Compound	Case	Method	Remark	C_Q (e²qQ/h) of ⁶⁷Zn [MHz]
low-density a-InGaZnO<sub>4</sub> (ρ = 5.53 g/cm³)	Zn atom (bonded to 5 O; 3.75 Å from the defect) at an O vacancy (charge +2; the missing O was bonded to 2 In, 1 Ga and 1 Zn; nearest metals Ga at 2.2 Å, In at 2.3 Å, In at 2.6 Å, Zn at 3.7 Å and Zn at 3.7 Å)	LAK on r2SCAN geometries	such values missed their lab check; a learned potential made the glass; includes a lasting rearrangement of the glass; the sign means little, as η is near 1	-18.7